Calculated properties

At the transition-state theory on r2SCAN+rVV10 level, the reaction Hhfac → C5HF6O2* + H* (by C-H scission; Hhfac = hexafluoroacetylacetone (enol)) on clean molybdenum (110) surface (A = 1.12 nm², P = 10 Pa) (remark: this method missed its lab check on sticking probabilities) shows a Arrhenius activation energy of the reaction from the adsorbed state (250 °C) of 0.58 eV, a log10 of the prefactor of the reaction from the adsorbed state in s⁻¹ (250 °C) of 13.5, a log10 of the rate constant of the reaction from the adsorbed state in s⁻¹ (250 °C) of 7.9, a log10 of the reverse rate constant in s⁻¹ (250 °C) of 3.9 and a log10 of the reaction probability per collision (250 °C) of 0.0.

According to TASK on r2SCAN geometries, 3C-SiC (F-43m) with As on 1.56% of the C sites (7.6×10²⁰ cm⁻³) (periodic array of neutral dopants, at the undoped r2SCAN lattice, no spin-orbit coupling) (remark: not checked against measurements) has a band velocity relative to the undoped band's (corrected for the array's band folding, at the Fermi surface) of 1.01, a spectral weight kept by the unfolded band (at the Fermi surface) of 90 %, a share of the band on As (at the Fermi surface) of 1.8 % and a share of the band on the replaced atom before doping (at the Fermi surface) of 0.4 %.

At the ωB97M-V/SMD//B3LYP-D4 level, rupture of the Si–Ge bond of SiH₂(GeH₃)-GeH₃ (a molecular model of SiGe) by F⁻-assisted water attack in aqueous medium (with 3 extra water molecules treated explicitly, 1 mol L⁻¹ etchant, direct pathway involving no adduct) (remark: this method missed its lab check; no saddle was found, so a constrained structure stands in for it) shows a Gibbs energy of the first transition state relative to the separated reactants (Si-O forms, Si-Ge breaks and H transfer, 25 °C) of 88.6 kJ/mol.

At the PBE0-D3(BJ)//ωB97X-D3(BJ) level, the gas-phase dissociative ionization e⁻ + LaH(NHMe)2 → LaH(NHMe) + NHMe⁺ (rearranged) + 2 e⁻ (remark: not checked against measurements) shows a thermochemical threshold energy at 0 K of 9.72 eV.

At the scalar-relativistic r2SCAN level, an isolated pair of neutral B and Ir atoms (lowest electronic state found, spin-unrestricted) shows an expectation value of S² (1.1 Å apart) of 0.00, an expectation value of S² (1.2 Å apart) of 0.00, an expectation value of S² (1.3 Å apart) of 0.00, an expectation value of S² (1.4 Å apart) of 0.00 and an expectation value of S² (1.5 Å apart) of 2.02.

At the r²SCAN level, phosphorus replacing sulfur complexed with hydrogen in an interstitial position in 2H-MoS₂ [P6₃/mmc] (2H polytype, at the measured lattice, charge 0, C3v symmetry, local vibrational mode: the 2nd highest of 2, a bend or wag of H across its bond to P, 2-fold degenerate) shows a share of the mode's kinetic energy (on the defect's H) of 0.91 and a share of the mode's kinetic energy (on the defect's P) of 0.08.

According to PBE0-D3(BJ), the gas-phase reaction SiH3(NMe2) → SiH(NMe2) + H2 has a reaction enthalpy at 298 K of 156.1 kJ/mol and a reaction entropy at 298 K and 1 bar of 110 J/(mol K).

According to BEEF-vdW on rescaled rev-vdW-DF2 geometries, I in place of one W atom 2.2 Å below the W(110) surface (remark: the same calculation in rev-vdW-DF2 missed its lab check on pure metals) has a substitution energy (I taken from gaseous HI minus ½ H2, W returned to solid W) of 5.21 eV and a segregation energy (from the like site 4.4 Å deep, negative if this site is favored) of 0.20 eV.

According to r2SCAN+rVV10, the reaction N-H* + Ru(EtCp)2 → N-Ru(EtCp)* + EtCpH (Ru(EtCp)2 = bis(ethylcyclopentadienyl)ruthenium) at a full inhibitor layer of butylamine (bound by BuNH2 → C4H11N*; 1.7 per nm²) on a-Si₃N₄ slab terminated by NH₂ (4.3 nm⁻²) and NH (4.3 nm⁻²) (1.16 nm² of surface per supercell) (remark: an unconfirmed saddle; one patch of a glass that a learned potential made; the slab has a lower form) has a reacting H-C distance at the transition state of 1.31 Å, a reacting Ru-N distance at the transition state of 2.07 Å, a reacting N-H distance at the transition state of 1.42 Å, a reacting Ru-C distance at the transition state (shortest of 5) of 2.17 Å and a reacting Ru-C distance at the transition state (longest of 5) of 3.17 Å.

According to r2SCAN+rVV10//rev-vdW-DF2, Cu(acac)2 adsorbed on Al-terminated θ-CuAl2(001) (acac: acetylacetonate) (remark: the same calculation in rev-vdW-DF2 missed its lab check on binding energies; a bond is so stretched that an adsorbate may be little more than its pieces) has a harmonic free energy of adsorption at 10 Pa (200 °C) of -3.00 eV, a harmonic free energy of adsorption at 10 Pa (300 °C) of -2.68 eV and a harmonic free energy of adsorption at 10 Pa (400 °C) of -2.36 eV.

At the DD-PBE0 on HSE06 geometries level, chromium replacing silicon in quartz (SiO₂) [P3₂21] (charge +1, spin 1/2, about C2 symmetry, nucleus: Cr with 4 O at 1.67 to 1.68 Å, part of the defect and with the most spin) shows a net spin on the atom (in its Voronoi cell) of 1.008 electrons.

At the ωB97M-V//ωB97X-D3(BJ) level, the gas-phase dissociative ionization e⁻ + BF3(thf) → BF2(thf) + F⁺ + 2 e⁻ (thf: tetrahydrofuran) (remark: not checked against measurements) shows a thermochemical threshold energy at 0 K of 24.96 eV.

According to CCSD(T)//ωB97X-D3(BJ), the gas-phase dissociative ionization e⁻ + Rh(allyl)(CO) → Rh(CO) + allyl⁺ + 2 e⁻ (remark: not checked against measurements) has a thermochemical threshold energy at 0 K of 11.15 eV.

At the PBE0-D3(BJ) level, the gas-phase reaction Ni(MeCp)2 + NH3 → Ni(MeCp)(NH2) + MeCpH (remark: not checked against measurements) shows a reaction enthalpy at 298 K of 118.6 kJ/mol and a reaction entropy at 298 K and 1 bar of 48 J/(mol K).

At the HSE06 on r2SCAN+rVV10 geometries level, perovskite BaTiO₃ with 5 Ba replaced by Ca in a supercell of 8 formula units (one quasi-random structure, cell and atomic positions fully optimized) (remark: not checked against measurements; the perovskite cell's tilts and polarity may come from its cation order) shows an energy relative to 0.375 perovskite BaTiO3 + 0.625 perovskite CaTiO3 of 134.5 meV per formula unit.

At the ωB97M-V//ωB97X-D3(BJ) level, the unimolecular gas-phase decomposition of the rearranged Ti(SiH₃)Cl₃ monocation to Ti(SiH₃)Cl₂ + Cl⁺ (remark: not checked against measurements) shows a dissociation energy at 0 K of 9.49 eV.